Calculated properties

formula  system  theory  remark  lowest segregation energy E$_{seg}$,min with respect to the most stable solute site in bulk Cu (negative if bound) [eV]
Co-decorated Σ9 (221)[1$\bar{1}$0] symmetric tilt grain boundary in fcc Cu  1.3 solute atoms per nm²  RPBE  the same calculation in r2SCAN missed its lab check; the solute's site lies off the boundary plane  0.00